- Ge3 N8 Si3 (Pm, #6), carbon at the nitrogen position (site 5 of 8), 12.5% C: PBEsol net spin moment of the cell 1 μB, largest spin moment on one atom 0.373 μB
- β-GaSe (P63/mmc), Bi substituting for Se, under -0.8% of biaxial strain in the (0001) plane, 6.25% Bi: PBE+D3(BJ) (remark: doubtful: the moment doesn't fit the electron count, so bands are partly filled on this k-mesh) net spin moment of the cell 0.556 μB, largest spin moment on one atom 0.118 μB
- YInSSe2, Ca substituting for Y in a sheet, 25% Ca: WC (remark: doubtful: the moment doesn't fit the electron count, so bands are partly filled on this k-mesh) net spin moment of the cell 0.570 μB, largest spin moment on one atom 0.058 μB
- Al2 Ga2 O8 Sn1 (C2/m, #12), phosphorus at the oxygen position (next to 2 Al and 1 Sn), 6.25% P: HSE06@PBE (remark: doubtful) net spin moment of the cell 1 μB